Computed values

Within RPBE on rescaled rev-vdW-DF2 geometries, N in place of one Si atom 2.7 Å below the Si-terminated hexagonal MoSi2(10-11) surface (off-site relaxation of N) (remark: the same calculation in rev-vdW-DF2 missed its lab check on pure metals) is found to have a substitutional impurity formation energy (μ_N set by gaseous NH3 minus 3/2 H2, μ_Si by bulk solid Si) of 2.99 eV and a ΔE_seg (this site minus the equivalent site at 4.5 Å depth) of -1.06 eV.
amorphous Ti42C17N41 with one Ti atom replaced by In (mean value over the sites sampled) was studied in RPBE on r²SCAN geometries (remark: not checked against measurements; a learned potential made the glass), where its ΔE_sub, reference: bulk In, bulk Ti equals 4.98 eV.